Simulation summary

GaB2P2Sb(11-20) slab in P3m1, trigonal, 3.6 Å film; HLE16; ionization energy 6.54 eV
Sr2Au2Bi in Cmmm, orthorhombic; PBEsol; mean atomic volume 27.3 Å3/atom